[a mean-field microkinetic model on optB88-vdW//rev-vdW-DF2 (worse than guessing on published processes)] thermal ALD of Ru on Ru(0001) from Ru(acac)3, then H2O, doses: 10 Pa for 2 s then 100 Pa for 10 s, with 5 s purges, acac: acetylacetonate (remark: this model missed its lab check; the model has no sink for the precursor's carbon, so any that stays limits growth; no growth of Ru, with solid C favoured; that may be false, as this functional puts deposition too far uphill): net Ru growth per cycle (100 °C) = 0.00 atoms/nm², net Ru growth per cycle (200 °C) = 0.060 atoms/nm²